| Formula | Symmetry | Case | Method | Surface energy per unit area [J/m^2] |
|---|---|---|---|---|
| PtSTe | P3m1, trigonal | (11-20) facet, 5.8 Å thick layer | GGA-PBEsol | 0.89 |
| LiFeO2 | I41/amd | (001) surface, 4.1 Å film | GGA-PBEsol | 0.69 |